Computed values

Compound	Symmetry	Theory	V$_{zz}$(Hf) [×10²¹ V/m²]	Asymmetry parameter of the electric field gradient at Hf	Size of the Hf NMR quadrupolar coupling C$_{Q}$ [MHz]	Highest-frequency Hf NQR line [MHz]
Sc$_{5}$HfN$_{6}$	No. 12	r²SCAN	-0.49	0.22	40.0	8.52